Simulation summary

Calculations on the (010) surface of Al2O3 in Pnnm (19.4 Å film) with PBE+D3(BJ) yield an ionization potential of 7.39 eV.

With DFT (PBE), we obtain for a freestanding sheet of Se3Zr in P2_1/m (2-layer) a work function of 5.15 eV.

Calculations on Ag6InLiO4 in R-3m with DFT (PBE) yield a density of 6.184 g/cm³, a mean distance to the nearest neighbour of 2.051 Å, a lattice constant a of 6.814 Å, a lattice constant c of 16.69 Å, a mean distance from Li to its 2 nearest neighbours of 1.897 Å and a mean distance from In to its 2 nearest neighbours of 2.228 Å.

With DFT-LDA, we obtain for Hf2O9Sr3Zr in Cmmm (remark: doubtful) a hole mass (harmonic mean over directions) of 1.194 m_e.

With DFT (PBEsol), we obtain for B2 AlRu (110) in Pm-3m (t_film = 8.5 Å) a work function of 4.78 eV.

With DFT (PBE), we obtain for TaW (010) in Cmmm (t_film = 9.2 Å) a surface energy of 2.71 J/m².

Calculations on N3NbTa2 (010) in Amm2 (t_film = 5.9 Å) with DFT (PBE) yield a work function of 4.28 eV.

With r2SCAN meta-GGA, we obtain for the (100) surface of B3Al2As5 in C2 (4.1 Å film) a mean distance to the nearest neighbour of 2.086 Å, a distance between the film's outermost nuclei of 2.972 Å and a shortest distance between two atoms of 2.011 Å.

Calculations on BaNa2S2 (11-20) in P-3m1 (t_film = 11.4 Å) with DFT (PBEsol) yield an ionization potential of 4.37 eV.

With DFT (PBE), we obtain for In(Bi) (site 3 of 3) in Bi3Co in Pnma (4.17% In-doped) a density of states within about 0.4 eV of the Fermi level of 0.653 states/eV per atom.

Calculations on LuSc3Os8 in P3m1 with r2SCAN meta-GGA yield a volume of 16.7 Å³ per atom.

With DFT (PBEsol), we obtain for the (110) surface of beta-ZrSi in Cmcm (7.0 Å film) a work function of 2.87 eV.

Calculations on Vac(Cl)[0] in novgorodovaite (CaCH2O3Cl) (32-site supercell, all Δμ = 0 relative to the elemental phases) with DFT (PBEsol) yield a formation energy of 3.62 eV.

With MACE-MPA-0+D3(BJ) (machine-learned potential), we obtain for a freestanding sheet of O4Sn3Zn in Pmm2 (2-layer) a cleavage energy of 0.48 J/m².

With DFT (PBEsol), we obtain for LaN4Y3 in Pm-3m a formation energy of -1.69 eV per atom.

With RPBE, we obtain for NiRuSi2 (110) in P4/mmm (t_film = 6.2 Å) a work function of 4.51 eV.

Calculations on wurtzite InSb (10-10) (t_film = 4.0 Å) with r2SCAN meta-GGA yield an electron affinity of 3.58 eV. In experiments on InSb (F-43m), the electron affinity is 4.4 eV.

With rSCAN, we obtain for CNZr3 in R3c a density of states within about 0.4 eV of the Fermi level of 0.596 states/eV per atom.

With revPBE, we obtain for B2 MgRh (110) (t_film = 13.1 Å) (remark: doubtful: it includes the strain energy of another functional's geometry) a surface energy of 1.38 J/m².

With PET-OMat-S+D3(BJ) (machine-learned potential), we obtain for Ge2Pt3SiTi3 (100) in I-4m2 (t_film = 6.3 Å) a surface energy of 2.45 J/m².

Calculations on a freestanding sheet of NbS4W with revPBE yield a density of states within about 0.4 eV of the Fermi level of 0.434 states/eV per atom.

With r2SCAN+rVV10, we obtain for a freestanding sheet of Se4SnTa in P2/m (2-layer) a density of states within about 0.2 eV of the Fermi level of 0.383 states/eV per atom.

With HSE06@PBE, we obtain for β-GaN (110) (t_film = 11.3 Å) an ionization potential of 6.65 eV. Experiment gives GaN (P63mc) an ionisation energy of 7.5 eV (p-type; sum of electron affinity and band gap).

With DFT (PBEsol), we obtain for BPd3 (001) in Pnma (t_film = 4.8 Å) a surface energy of 1.64 J/m².